First-principles data

When ZrSHCl (R3m) ([1-100] axis strained uniaxially by +1.2%) is calculated with rVV10 (remark: without LO-TO splitting), the highest optical phonon frequency at Γ is 1293 1/cm.
When Ta4WRe (P4/mmm) is calculated with PET-OMat-S (machine-learned potential) (remark: without LO-TO splitting), the highest optical phonon frequency at Γ is 192 1/cm.